According to r2SCAN+rVV10, TiO2 (anatase, 16 f.u.) with La on 1 of the Ti sites and 1 Li in interstitial positions (lowest arrangement found, stress-free, space group P1) (remark: not checked against measurements) has an effective coordination number (ECoN) of Ti of 5.6, a largest deviation of Ti from its ideal lattice site of 0.30 angstrom, a largest deviation of O from its ideal lattice site of 0.70 angstrom, an average length of the bonds to lithium of 1.926 angstrom, a d_min of Li bonds of 1.887 angstrom and an effective coordination number (ECoN) of Li of 4.6.
At the HSE level, a technetium atom occupying an aluminum lattice site (Tc_Al) in alpha-Al2O3 in R-3c (charge +3, spin 1/2, about C1 symmetry, nucleus: O with 1 Tc at 1.84 Å and 3 Al at 1.93 to 2.16 Å, 1.84 Å from the atom with the most spin) shows a spin-up minus spin-down p occupation in the atom's PAW sphere of 0.043 electrons.
At the r2SCAN+rVV10 level, C2H4/TiN(111) (Ti-terminated, clean) (coverage 1.08 per nm², intact) (remark: the slab's magnetism is unchecked; the slab's magnetism is probably much exaggerated; at best metastable, as a reacted form is lower in r2SCAN+rVV10) shows a total Bader charge summed over the adsorbate atoms, net of nuclear charge of -1.28 e, a work function change upon adsorption of -0.47 eV and a size of the Hirshfeld-partitioned spin moment on the adsorbed species of 0.02 Bohr magnetons.
According to transition-state theory on rev-vdW-DF2//r2SCAN+rVV10, the reaction H2O(g) + C2H5* → OH* + C2H6(g) (exchange with a surface group; the molecule's H atom bonds to the surface group's C atom, and the rest of the molecule stays on the surface) at a surface In atom on H-passivated InN(0001), except at the reaction site (H on three top atoms in four, a neighbouring In bears H, 1.30 nm² cell) (remark: not checked against measurements) has a log10(rate/s⁻¹) per free site from the gas at 1 Torr, 400 °C of 3.5, a log10(rate/s⁻¹) per free site from the gas at 1 Torr, 550 °C of 3.3, a log10(rate/s⁻¹) per free site from the gas at 1 Torr, 700 °C of 3.3, a log k (base 10, s⁻¹) referenced to the adsorbed state, T = 400 °C of 7.2, a log k (base 10, s⁻¹) referenced to the adsorbed state, T = 550 °C of 8.1 and a log k (base 10, s⁻¹) referenced to the adsorbed state, T = 700 °C of 8.8.
At the r2SCAN+rVV10 level, the polar Pca2₁ phase of ZrO2 with 6.25 cat.% Nd and compensating vacancies on 1.56% of O sites ((001) film at -2% biaxial strain, one quasi-random Zr30Nd2O63 cell, single domain, axis 1 the long one and 3 along the polarization as counted from fluorite) shows a clamped-ion term e33^(0) of 0.64 C/m2, an internal-strain part of the piezoelectric stress constant e33 of -1.91 C/m2 and an elastic constant C33 without internal-strain relaxation of 427 GPa.
According to optB86b-vdW on r2SCAN geometries, an iridium atom occupying a silicon lattice site (Ir_Si) in Si2Ti in Fddd (rich limits set by the pure elements or spontaneous vacancies, ignoring other compounds) (remark: not checked against measurements) has a defect formation energy of dissolved Ir, Ti-rich chemical potentials, bulk Ir reference of 0.11 eV and a defect formation energy of dissolved Ir, Si-rich chemical potentials, bulk Ir reference of 0.93 eV.
According to PW6B95-D3(BJ)//ωB97X-D3(BJ), the gas-phase conversion of VCl4 to V(SiH3)Cl3 via silylation by SiH4 with release of HCl (remark: not checked against measurements) has a ΔH_r(T = 298 K) of 103.7 kJ mol⁻¹.
At the DD-r2SCAN level, a scandium atom occupying a zirconium lattice site adjacent to a scandium atom occupying a zirconium lattice site (Sc_Zr–Sc_Zr) in monoclinic O2Zr in P2_1/c (in its lowest form at each charge) (remark: the pair may not be bound; not checked against measurements) shows a lowest principal value of the elastic dipole tensor for q = -2, E_F = E_VBM (positive = expansive) of -3.0 eV, an elastic dipole tensor, middle principal component, q = -2, E_F at VBM, positive if the defect expands the lattice of -2.0 eV and a largest elastic dipole eigenvalue at charge -2, Fermi energy at the valence-band maximum (positive if the lattice expands) of 6.8 eV.
According to HSEsol, a tin atom occupying a gallium lattice site adjacent to a calcium atom occupying a gallium lattice site (Sn_Ga–Ca_Ga) in wurtzite GaN in P6_3mc (in its lowest form at each charge) (remark: not checked against measurements) has a relaxation volume at charge +1, Fermi level at the top of the valence band of 16.9 Å³, a relaxation volume for q = +1, E_F at the CBM of 22.8 Å³, a dΔE_f/dε for (001) in-plane biaxial strain (positive in tension), q = +1, ε_F = 0 at the VBM of -417 meV/%, a dE_f/dε for uniaxial stress ∥ [100] (ε > 0 in tension, q = +1, E_F = E_VBM, min. over orientations) of -143 meV/% and an upper limit over orientations of the formation energy vs. tensile strain slope, uniaxial stress along [100], charge +1, Fermi energy at the valence band edge of -137 meV/%.
At the PBEsol on HSE06 geometries level, a fluorine atom occupying an oxygen lattice site adjacent to a calcium atom occupying an yttrium lattice site (F_O–Ca_Y) in bixbyite O3Y2 (charge +1, spin 1/2, on the Y site with 6 O at a mean 2.28 Å, about C1 symmetry, nucleus: Y with 6 O at 2.16 to 2.55 Å, 2.55 Å from the atom with the most spin) (remark: the isotropic part lacks core polarization) shows an isotropic HFCC of ⁸⁹Y of 6.29 MHz and an anisotropic ⁸⁹Y hyperfine parameter b (A∥ = a + 2b) of -1.25 MHz.
At the harmonic transition-state theory on rev-vdW-DF2 level, the reaction AlCl3* → AlCl2* + Cl* on Al/Sc-terminated Al3Sc(111) precovered with 2.5 acac per nm² (2.03 nm² cell, acac: acetylacetonate) (remark: this method missed its lab check on clean surfaces' barriers; the layer rearranges into a higher form than its reference, and a lower one may exist; the barrier may be too high, as the path starts above the reactants' lowest state; may be too fast, as any rise to the separated fragments isn't counted) shows a log10(k_f/s⁻¹) at 200 °C of 6.0, a log10(k_f/s⁻¹) at 300 °C of 7.1 and a log10(k_f/s⁻¹) at 400 °C of 7.9.
At the transition-state theory on HSE06-D3(BJ)//r2SCAN+rVV10 with a ωB97M-V cluster correction level, the etch step (*O)SiF3 + HF(g) + MeOH(g) → *OH + CH3OH(g) + SiF4(g) (HF breaking the last Si-O back bond, with MeOH as the proton's relay; once the site has reacted with 2 HF) on α-cristobalite SiO2(101) at a single-silanol coverage of 4.9 groups/nm² (1.63 nm² cell) (remark: r2SCAN+rVV10 missed its lab check on barriers; the products lie above the transition state; the saddle may be that of another motion) shows a decadic logarithm of the barrier-crossing rate constant in s⁻¹ from the adsorbed state at 25 °C of 2.0, a decadic logarithm of the barrier-crossing rate constant in s⁻¹ from the adsorbed state at 250 °C of 6.1 and a decadic logarithm of the barrier-crossing rate constant in s⁻¹ from the adsorbed state at 600 °C of 8.2.
At the RPBE//rev-vdW-DF2 level, Ru(tmm)(CO)3 adsorbed on Ru(10-15) precovered with 2.4 tmm per nm² (1.69 nm² cell, tmm: trimethylenemethane) (remark: the same calculation in rev-vdW-DF2 missed its lab check on clean surfaces; a ligand is bound by another atom than usual) shows a binding energy to the surface (negative if bound) of 0.98 eV.
According to RPBE on r2SCAN+rVV10 geometries, one niobium atom on free-standing monolayer 1H-MoTe2 with one molybdenum vacancy (remark: not checked against measurements; a trap on the path costs more to leave; leaving the opening costs more) has a penetration barrier through the sheet from the landing site of 0.43 eV.
At the HSE06 on r2SCAN geometries level, a Ga atom (neighbours O at 1.83, 1.84 and 1.88 Å; H at 1.60 Å; nearest metal Ga at 3.10 Å; 1.6 Å from the defect) at an O vacancy holding one H (charge 0; as H on metal; the missing O was bonded to 2 In and 2 Ga; nearest metals Ga at 1.9 Å, Ga at 2.1 Å, In at 2.2 Å, In at 2.6 Å and Ga at 3.4 Å) in In-Ga-O in the amorphous phase (In:Ga at. ratio 2:1) (remark: a learned potential made the glass; the structure isn't a minimum in HSE06; it may ionize in a larger cell; this form is never the stable one in HSE06) shows a s-orbital spin population in the atom's PAW sphere of 0.018 electrons, an on-site p spin magnetisation within the PAW radius of 0.023 electrons and a d-projected spin population within the atomic PAW sphere of 0.003 electrons.
According to ωB97X-D3(BJ), the reactant complex of the gas-phase ligand exchange ScCp2Cl + AlCl3 → ScCpCl2 + AlCpCl2 (singlet) has a d(Al–C) for the bond formed by the reaction of 3.86 angstrom and a bond order (Mayer) of the Al–C bond formed on going from reactants to products of 0.00.
At the harmonic transition-state theory on optB88-vdW//rev-vdW-DF2 level, the cleavage of Al(C2H5)I* into Al(C2H5)* and I* on the Al/Cu-terminated (101) surface of θ-phase CuAl2 (remark: the same calculation in rev-vdW-DF2 missed its lab check on barriers) shows a log10(k_f/s⁻¹) at 200 °C of 9.0, a log10(k_f/s⁻¹) at 300 °C of 9.6, a log10(k_f/s⁻¹) at 400 °C of 10.0 and a log10(k_rev/s⁻¹) at 300 °C, per site at unit coverages of 9.3.
At the r²SCAN level, a Ga atom (bonded to 5 O; 3.13 Å from the defect) at an O vacancy (charge +2; the missing O was bonded to 1 In, 1 Ga and 1 Zn; nearest metals Ga at 2.0 Å, Zn at 2.3 Å, In at 2.8 Å, Ga at 3.1 Å and Zn at 3.1 Å) in amorphous In-Ga-Zn oxide (In:Ga:Zn = 1:4:1) (remark: such values missed their lab check; a learned potential made the glass; includes a lasting rearrangement of the glass) shows a NQCC C_Q for Ga-71 of 16.3 MHz and a quadrupole asymmetry parameter η of 0.50.
At the DD-PBE0 on HSE06 geometries level, Sr on Hf's site next to W on Hf's site in monoclinic HfO2 in P21/c (charge -1, spin 1/2, about C1 symmetry, nucleus: Sr with 7 O at 2.28 to 2.46 Å, part of the defect, 3.32 Å from the atom with the most spin) (remark: the isotropic part lacks core polarization) shows a ⁸⁷Sr Fermi contact constant a of -1.94 MHz and a ⁸⁷Sr anisotropic hyperfine coupling b (A∥ = a + 2b) of -0.25 MHz.
At the r2SCAN+rVV10 level, Na-substituted CaTiO3 perovskite (2 Na replacing Ca, 1 O vacancy, 8-f.u. cell) (lowest arrangement found, stress-free, space group P1, pseudocubic axes a ≤ b ≤ c) (remark: not checked against measurements) shows an a of 3.792 angstrom, a b-axis lattice constant of 3.809 angstrom, a lattice constant c of 3.837 angstrom and a formula-unit volume of 55.41 Å³.
According to optB88-vdW on rev-vdW-DF2 geometries, an ordered monolayer of the thiol C12H26S (R-SH → RS* + ½ H2, R = dodecyl) on bare (110)-oriented niobium surface (3.72 molecules per nm², 2 per cell) (remark: not checked against measurements; noisy by about 0.05 eV) has a substrate workfunction (WF) before SAM deposition of 4.71 eV.
At the rev-vdW-DF2 level, TaCl5 on TaSi2(10-12) with Si termination and an Cl precoverage of 7.9 per nm² (1.53 nm² cell) (remark: the surface itself rearranges; the layer rearranges into a lower form than its reference; may include a further rebuilding of the surface) shows a q_Bader(ads) of 0.00 e, an adsorption-induced work function change of -0.04 eV and a highest unscaled harmonic adsorbate frequency ω_max of 398 cm⁻¹.
At the r2SCAN+rVV10 level, hexagonal wurtzite ZnO with 4.17% anion-site Se doping (stress-free, Zn48O46Se2 cell, uniform polarization reversal through the layered hexagonal structure) shows a transition-state volume per cation of 23.23 Å³, a ratio of lattice constants c/a at the transition state of 1.331 and a theoretical band-gap energy (at the transition state) of 1.14 eV.
According to PBEsol on rescaled r2SCAN geometries, an unsupported (110) film with a thickness of 5.08 nm, made of AlIr in Pm-3m (24 atomic layers, 300 K, current along [1-10]) (remark: not checked against measurements) has a Sharvin conductance per width G_Sh/W at a Fermi-level offset of -0.2 eV of 16.7 G₀/nm, a Sharvin conductance per width G_Sh/W at a Fermi-level offset of -0.1 eV of 17.4 G₀/nm, a Sharvin conductance per width G_Sh/W at a Fermi-level offset of +0.1 eV of 18.6 G₀/nm and a Sharvin conductance per width G_Sh/W at a Fermi-level offset of +0.2 eV of 22.9 G₀/nm.